compound, symmetry, system, method, work function [eV]
CaMg₂Cu₄, -, "(100) thin film, about 8 Å thick, orientation given in the ordered crystal's axes, with silver in place of the outermost copper", HSE06, 4.04
AlCu, -, "(010) thin film, about 8 Å thick, orientation given in the ordered crystal's axes, with titanium in place of the outermost aluminum", optB86b-vdW, 4.61
TaNbN(010) surface, P2₁/m, slab thickness = 4.6 Å, r2SCAN, 3.50
BaAuGa₂, -, "(112̄0) thin film, approximately 9 Å thick, indexed in the unit cell of the ordered structure", SCAN+rVV10, 3.17